DFT results

Compound & System & Method & Remark & Harmonic wavenumber [cm-1] \\
\hline
amorphous SiO₂ surface with 4.1 OH groups per nm² & band of the C-C stretch of CH3 bonded to C (mixed with the C-C stretch of CH2 bonded to C and Si; one mode per cell) at the reacting site after the step O-H* + O-Si(nPr)Cl2* → (O)2Si(nPr)Cl* + HCl (earlier: Si(nPr)Cl3 binds at O-H and loses Cl as HCl), cell covering 1.5 square nanometres & rev-vdW-DF2 & such values missed their lab check in r2SCAN+rVV10; one small patch, and a learned potential made the glass; the product may have lower forms & 1024 \\